1. amorphous SiO2 with 4.1 OH per nm², carrying the product of Mo(CO)6 → Mo(CO)5* + CO, H2 adsorbed, 1.45 nm² cell: r2SCAN+rVV10 (remark: one patch of a glass that a learned potential made; the slab has a lower form) change in surface dipole moment per simulation cell upon adsorption (positive when its positive end faces outward) -0.13 e Å, ZPE correction to E_ads 0.03 eV, ΔS_ads (harmonic, 250 °C, 1 bar) -44 J/(mol K)
2. amorphous InGaZnO4 surface at a coverage of 6.9 OH per nm², surface Ga atom (bonded to 5 O; 4.4 Å below the adsorbate-free surface's top heavy atom) beside intact adsorbed SiHCl3, adsorbed at a surface density of 0.86 × 10¹⁴ per cm²: r2SCAN ΔSCF on r2SCAN+rVV10 geometries (remark: its lab check passed, but had no case like this; one small patch, and a learned potential made the glass; the surface is metastable, as it has a lower form; its calibration, in a metal, may not carry over; at best metastable, as a reacted form is lower; a bond of the surface opens) Ga 2p3/2 XPS binding energy referred to the vacuum level of the surface before adsorption and calibrated to a single measured peak 1121.83 eV
3. Pt2Si3 (platinum silicide) (P63/mmc): RPBE//rev-vdW-DF2 (remark: not checked against measurements; has imaginary modes) temperature-dependent free energy of formation evaluated at 200 °C in the harmonic approximation -0.518 eV atom⁻¹, temperature-dependent free energy of formation evaluated at 300 °C in the harmonic approximation -0.522 eV atom⁻¹, temperature-dependent free energy of formation evaluated at 400 °C in the harmonic approximation -0.526 eV atom⁻¹
4. Zn3 cluster adsorbed on the clean (-111) surface of monoclinic HfO2, unreacted on the surface: r2SCAN+rVV10 (remark: this method missed its lab check) energy of the heaped or upright form less the flat-lying form 0.70 eV